Computed values

Compound & Symmetry & Theory & Nearest neighbours (Fe–Fe) [Å] & Nearest neighbours (Mn–Mn) [Å] \\
\hline
Mn2Fe & Cmcm, no. 63 & r2SCAN meta-GGA & 2.43 & 2.53 \\